First-principles data

When an O atom (bonded to 1 In and 2 Zn; 3.83 Å from the defect) at interstitial H (charge +1; as a hydroxyl; nearest metals Zn at 2.4 Å, Ga at 2.6 Å, Ga at 2.6 Å, In at 3.1 Å and Zn at 3.2 Å) in low-density amorphous InGaZnO4 (5.53 g/cm³) is calculated with LAK on r2SCAN geometries (remark: such values missed their lab check; a learned potential made the glass), the quadrupole coupling C_Q of ¹⁷O is 4.11 MHz.